DFT results

In2O3 (Ia-3) with Al on 6.25% of the In sites (1.9×10²¹ cm⁻³), periodic array of neutral dopants, site beside 6 O, at the undoped r2SCAN lattice, site symmetry -3, no spin-orbit coupling
functional: r2SCAN
remark: not checked against measurements; another form is close in energy, and other methods may prefer it
ΔE on doping of the lowest split VBM level: -0.060 eV
SW of the lowest VBM sublevel: 9 %
doping-induced shift of the second-lowest sublevel of the split valence band edge: 0.075 eV
VBM spectral weight (second split component from the bottom): 73 %

Sb-substituted InGaZnO<sub>4</sub> (R3m, 25% of the Zn sublattice, 3.1×10²¹ cm⁻³), crystal with Ga and Zn in separate layers, periodic array of neutral dopants, at the undoped r2SCAN lattice, site symmetry m, no spin-orbit coupling
functional: LAK on r2SCAN geometries
remark: not checked against measurements; its carriers are neither clearly free nor bound; the valence band edge is ill-defined
ΔE on doping of the lowest split VBM level: -0.804 eV
SW of the lowest VBM sublevel: 8 %
doping-induced shift of the second-lowest sublevel of the split valence band edge: -0.451 eV
VBM spectral weight (second split component from the bottom): 45 %

Si:N (Fd-3m, [N] = 7.7×10²⁰ cm⁻³, 1.56% of Si sites), periodic array of neutral dopants, at the undoped r2SCAN lattice, site symmetry 3m, no spin-orbit coupling
functional: LAK on r2SCAN geometries
remark: not checked against measurements; another form is close in energy, and other methods may prefer it
doping-induced valence-band-edge shift ΔE<sub>v</sub> for the lowest split component (majority spin): -0.067 eV
majority-spin VB edge spectral weight in the lowest split component: 61 %
doping-induced shift of the second-lowest level of the split valence band edge (majority spin): 0.108 eV
majority-spin spectral weight of the second-lowest level of the split valence band edge: 28 %

3C-SiC (space group F-43m) doped with 3.0×10²¹ cm⁻³ Ga occupying 6.25% of the Si sites, periodic array of neutral dopants, at the undoped r2SCAN lattice, no spin-orbit coupling
functional: TASK on r2SCAN geometries
remark: not checked against measurements
ΔE on doping of the lowest split VBM level: -0.796 eV
SW of the lowest VBM sublevel: 10 %
doping-induced shift of the second-lowest sublevel of the split valence band edge: 0.198 eV
VBM spectral weight (second split component from the bottom): 87 %

S-substituted InGaZnO<sub>4</sub> (R3m, 6.25% of the O sublattice, 3.1×10²¹ cm⁻³), crystal with Ga and Zn in separate layers, periodic array of neutral dopants, site beside 1 Ga and 3 Zn, at the undoped r2SCAN lattice, site symmetry 3m, no spin-orbit coupling
functional: TASK on r2SCAN geometries
remark: not checked against measurements; another form is close in energy, and other methods may prefer it
ΔE on doping of the lowest split VBM level: -0.546 eV
SW of the lowest VBM sublevel: 15 %
doping-induced shift of the second-lowest sublevel of the split valence band edge: 0.364 eV
VBM spectral weight (second split component from the bottom): 64 %

3C-SiC (F-43m) with Ge on 1.56% of the C sites (7.6×10²⁰ cm⁻³), periodic array of neutral dopants, at the undoped r2SCAN lattice, no spin-orbit coupling
functional: HSE06 on r2SCAN geometries
remark: not checked against measurements; the valence band edge is ill-defined
ΔE on doping of the lowest split VBM level: -0.169 eV
SW of the lowest VBM sublevel: 68 %
doping-induced shift of the second-lowest sublevel of the split valence band edge: 0.512 eV
VBM spectral weight (second split component from the bottom): 30 %

SiGe (F-43m) with In on 6.25% of the Ge sites (1.5×10²¹ cm⁻³), ordered alloy, periodic array of neutral dopants, at the undoped r2SCAN lattice, no spin-orbit coupling
functional: HSE06 on r2SCAN geometries
remark: not checked against measurements
ΔE on doping of the lowest split VBM level: -1.022 eV
SW of the lowest VBM sublevel: 9 %
doping-induced shift of the second-lowest sublevel of the split valence band edge: 0.259 eV
VBM spectral weight (second split component from the bottom): 89 %

ZnO (P63mc) with Sb on 6.25% of the Zn sites (2.6×10²¹ cm⁻³), periodic array of neutral dopants, at the undoped r2SCAN lattice, site symmetry 1, no spin-orbit coupling
functional: TASK on r2SCAN geometries
remark: not checked against measurements; another form is close in energy, and other methods may prefer it; its carriers are neither clearly free nor bound
ΔE on doping of the lowest split VBM level: -0.034 eV
SW of the lowest VBM sublevel: 35 %
doping-induced shift of the second-lowest sublevel of the split valence band edge: 0.010 eV
VBM spectral weight (second split component from the bottom): 37 %

2H-MoS<sub>2</sub> (P63/mmc) containing 2.3×10²¹ cm⁻³ substitutional N_S defects (6.25% of S sites), bulk layered crystal, periodic array of neutral dopants, at the undoped r2SCAN+rVV10 lattice, no spin-orbit coupling
functional: HSE06 on r2SCAN+rVV10 geometries
remark: not checked against measurements; its carriers are neither clearly free nor bound; the valence band edge is ill-defined
ΔE on doping of the lowest split VBM level: -0.468 eV
SW of the lowest VBM sublevel: 50 %
doping-induced shift of the second-lowest sublevel of the split valence band edge: 1.109 eV
VBM spectral weight (second split component from the bottom): 41 %

4H-SiC (P63mc) with Al on 1.56% of the C sites (7.6×10²⁰ cm⁻³), periodic array of neutral dopants, site beside 4 Si (hexagonal), at the undoped r2SCAN lattice, site symmetry 3m, no spin-orbit coupling
functional: HSE06 on r2SCAN geometries
remark: not checked against measurements; another form is close in energy, and other methods may prefer it
doping-induced valence-band-edge shift ΔE<sub>v</sub> for the lowest split component (majority spin): -0.132 eV
majority-spin VB edge spectral weight in the lowest split component: 81 %
doping-induced shift of the second-lowest level of the split valence band edge (majority spin): 1.099 eV
majority-spin spectral weight of the second-lowest level of the split valence band edge: 14 %

Si<sub>3</sub>Ge (space group P-4m2) in which N replaces 2.08% of the Si atoms (7.5×10²⁰ cm⁻³), ordered alloy, periodic array of neutral dopants, site beside 4 Si, at the undoped r2SCAN lattice, site symmetry m, no spin-orbit coupling
functional: r2SCAN
remark: not checked against measurements
dopant-induced shift ΔE of the lowest-lying sublevel of the minority-spin valence-band edge: -0.134 eV
spectral weight of the lowest VBM-derived level (minority spin): 13 %
energy of the second-lowest minority-spin VBM-derived level relative to the undoped VBM: -0.081 eV
spectral weight of the 2nd-lowest sublevel of the split VB edge for minority spin: 45 %
shift on doping of the third-lowest level into which the valence band edge splits (minority spin): 0.005 eV
spectral weight of the third-lowest level into which the valence band edge splits (minority spin): 29 %

Si<sub>3</sub>Ge in the P-4m2 structure with 4.17% N occupancy of the Si sublattice (1.5×10²¹ cm⁻³), ordered alloy, periodic array of neutral dopants, site beside 4 Si, at the undoped r2SCAN lattice, site symmetry m, no spin-orbit coupling
functional: r2SCAN
remark: not checked against measurements; another form is close in energy, and other methods may prefer it
dopant-induced shift ΔE of the lowest-lying sublevel of the minority-spin valence-band edge: -0.126 eV
spectral weight of the lowest VBM-derived level (minority spin): 57 %
energy of the second-lowest minority-spin VBM-derived level relative to the undoped VBM: -0.017 eV
spectral weight of the 2nd-lowest sublevel of the split VB edge for minority spin: 21 %

ZnO (P63mc) with I on 2.78% of the O sites (1.2×10²¹ cm⁻³), periodic array of neutral dopants, at the undoped r2SCAN lattice, no spin-orbit coupling
functional: HSE06 on r2SCAN geometries
remark: not checked against measurements
ΔE on doping of the lowest split VBM level: -0.215 eV
SW of the lowest VBM sublevel: 8 %
doping-induced shift of the second-lowest sublevel of the split valence band edge: 0.057 eV
VBM spectral weight (second split component from the bottom): 80 %

3C-SiC (F-43m) with Ga on 3.12% of the Si sites (1.5×10²¹ cm⁻³), periodic array of neutral dopants, at the undoped r2SCAN lattice, no spin-orbit coupling
functional: HSE06 on r2SCAN geometries
remark: not checked against measurements
ΔE on doping of the lowest split VBM level: -0.614 eV
SW of the lowest VBM sublevel: 10 %
doping-induced shift of the second-lowest sublevel of the split valence band edge: 0.172 eV
VBM spectral weight (second split component from the bottom): 88 %

heavily tin-doped 4H-SiC (P6_3mc) with 0.781% carbon-site substitution (3.8×10²⁰ cm⁻³), periodic array of neutral dopants, site beside 4 Si (hexagonal), at the undoped r2SCAN lattice, site symmetry 3m, no spin-orbit coupling
functional: r2SCAN
remark: not checked against measurements; another form is close in energy, and other methods may prefer it
ΔE on doping of the lowest split VBM level: -0.056 eV
SW of the lowest VBM sublevel: 86 %
doping-induced shift of the second-lowest sublevel of the split valence band edge: 0.960 eV
VBM spectral weight (second split component from the bottom): 8 %

3C-SiC (F-43m) with In on 3.7% of the C sites (1.8×10²¹ cm⁻³), periodic array of neutral dopants, at the undoped r2SCAN lattice, no spin-orbit coupling
functional: LAK on r2SCAN geometries
remark: not checked against measurements
doping-induced valence-band-edge shift ΔE<sub>v</sub> for the lowest split component (majority spin): -0.261 eV
majority-spin VB edge spectral weight in the lowest split component: 79 %
doping-induced shift of the second-lowest level of the split valence band edge (majority spin): 2.061 eV
majority-spin spectral weight of the second-lowest level of the split valence band edge: 11 %

GaN (P63mc) with Cd on 1.39% of the Ga sites (6.1×10²⁰ cm⁻³), periodic array of neutral dopants, at the undoped r2SCAN lattice, no spin-orbit coupling
functional: r2SCAN
remark: not checked against measurements; its carriers are neither clearly free nor bound; the valence band edge is ill-defined
dopant-induced shift ΔE of the lowest-lying sublevel of the minority-spin valence-band edge: -0.137 eV
spectral weight of the lowest VBM-derived level (minority spin): 33 %
energy of the second-lowest minority-spin VBM-derived level relative to the undoped VBM: 0.141 eV
spectral weight of the 2nd-lowest sublevel of the split VB edge for minority spin: 63 %

Si (Fd-3m) substitutionally doped with 1.5×10²¹ cm⁻³ Al (3.12 at.%), periodic array of neutral dopants, at the undoped r2SCAN lattice, no spin-orbit coupling
functional: LAK on r2SCAN geometries
remark: not checked against measurements
ΔE on doping of the lowest split VBM level: -0.899 eV
SW of the lowest VBM sublevel: 7 %
doping-induced shift of the second-lowest sublevel of the split valence band edge: 0.213 eV
VBM spectral weight (second split component from the bottom): 92 %

ZnO (space group P63mc) doped with 1.2×10²¹ cm⁻³ S (2.78% of the O sublattice), periodic array of neutral dopants, at the undoped r2SCAN lattice, no spin-orbit coupling
functional: HSE06 on r2SCAN geometries
remark: not checked against measurements
ΔE on doping of the lowest split VBM level: -0.173 eV
SW of the lowest VBM sublevel: 34 %
doping-induced shift of the second-lowest sublevel of the split valence band edge: 0.190 eV
VBM spectral weight (second split component from the bottom): 60 %

In<sub>2</sub>O<sub>3</sub> (space group Ia-3) with 6.25% of the In atoms replaced by Hf (1.9×10²¹ cm⁻³), periodic array of neutral dopants, site beside 6 O, at the undoped r2SCAN lattice, site symmetry 2, no spin-orbit coupling
functional: TASK on r2SCAN geometries
remark: not checked against measurements; another form is close in energy, and other methods may prefer it
ΔE on doping of the lowest split VBM level: -0.157 eV
SW of the lowest VBM sublevel: 36 %
doping-induced shift of the second-lowest sublevel of the split valence band edge: -0.070 eV
VBM spectral weight (second split component from the bottom): 53 %

SiGe (F-43m) at 6.25% In occupancy of the Si site (1.5×10²¹ In atoms per cm³), ordered alloy, periodic array of neutral dopants, at the undoped r2SCAN lattice, no spin-orbit coupling
functional: LAK on r2SCAN geometries
remark: not checked against measurements
ΔE on doping of the lowest split VBM level: -0.897 eV
SW of the lowest VBM sublevel: 13 %
doping-induced shift of the second-lowest sublevel of the split valence band edge: 0.302 eV
VBM spectral weight (second split component from the bottom): 84 %

Si<sub>3</sub>Ge in the P-4m2 structure with 4.17% In occupancy of the Si sublattice (1.5×10²¹ cm⁻³), ordered alloy, periodic array of neutral dopants, site beside 2 Si and 2 Ge, at the undoped r2SCAN lattice, site symmetry mm2, no spin-orbit coupling
functional: r2SCAN
remark: not checked against measurements; another form is close in energy, and other methods may prefer it
ΔE on doping of the lowest split VBM level: 0.255 eV
SW of the lowest VBM sublevel: 43 %
doping-induced shift of the second-lowest sublevel of the split valence band edge: 0.309 eV
VBM spectral weight (second split component from the bottom): 41 %

3C-SiC (F-43m) with In on 0.926% of the Si sites (4.5×10²⁰ cm⁻³), periodic array of neutral dopants, at the undoped r2SCAN lattice, no spin-orbit coupling
functional: LAK on r2SCAN geometries
remark: not checked against measurements; its carriers are neither clearly free nor bound; the valence band edge is ill-defined
dopant-induced shift ΔE of the lowest-lying sublevel of the minority-spin valence-band edge: -0.121 eV
spectral weight of the lowest VBM-derived level (minority spin): 49 %
energy of the second-lowest minority-spin VBM-derived level relative to the undoped VBM: 0.167 eV
spectral weight of the 2nd-lowest sublevel of the split VB edge for minority spin: 48 %

GaN (space group P63mc) doped with 1.2×10²¹ cm⁻³ Zn (2.78% of the Ga sublattice), periodic array of neutral dopants, at the undoped r2SCAN lattice, no spin-orbit coupling
functional: TASK on r2SCAN geometries
remark: not checked against measurements
ΔE on doping of the lowest split VBM level: -0.314 eV
SW of the lowest VBM sublevel: 18 %
doping-induced shift of the second-lowest sublevel of the split valence band edge: 0.159 eV
VBM spectral weight (second split component from the bottom): 81 %